DFT results

## orthorhombic RbYMgTe$_{3}$ (space group Cmcm)
r2SCAN+rVV10 results
mean Bader basin volume (Rb): 29.8 Å³
mean Bader basin volume (Y): 16.6 Å³
mean Bader basin volume (Mg): 7.0 Å³
mean Bader basin volume (Te): 52.8 Å³

## monoclinic RbSb$_{3}$Se$_{5}$ (space group P2$_{1}$/c)
r2SCAN+rVV10 results
mean Bader basin volume (Rb): 28.2 Å³
mean Bader basin volume (Sb): 25.2 Å³
mean Bader basin volume (Se): 33.3 Å³

## Re2ThLa2N6 (space group I4/mmm, tetragonal)
r²SCAN results
mean Bader basin volume (La): 18.8 Å³
mean Bader basin volume (Th): 17.2 Å³
mean Bader basin volume (Re): 12.8 Å³
mean Bader basin volume (N): 12.2 Å³

## monoclinic (NO)(SO$_{3}$Cl) (space group P2$_{1}$/c)
r2SCAN+rVV10 results
mean Bader basin volume (N): 10.3 Å³
mean Bader basin volume (S): 4.9 Å³
mean Bader basin volume (Cl): 28.9 Å³
mean Bader basin volume (O): 15.5 Å³

## orthorhombic AuSn (space group Pnma)
r²SCAN results
mean Bader basin volume (Au): 23.5 Å³
mean Bader basin volume (Sn): 20.5 Å³

## monoclinic Hf$_{2}$NiIr (space group P2$_{1}$/m)
r²SCAN results
mean Bader basin volume (Hf): 13.6 Å³
mean Bader basin volume (Ni): 16.7 Å³
mean Bader basin volume (Ir): 24.4 Å³

## monoclinic Ca$_{6}$PdAg$_{3}$ (space group P2$_{1}$/m)
r²SCAN results
mean Bader basin volume (Ca): 18.5 Å³
mean Bader basin volume (Pd): 42.3 Å³
mean Bader basin volume (Ag): 47.5 Å³

## monoclinic RaAs$_{3}$ (space group C2/m)
r2SCAN+rVV10 results
mean Bader basin volume (Ra): 31.2 Å³
mean Bader basin volume (As): 28.3 Å³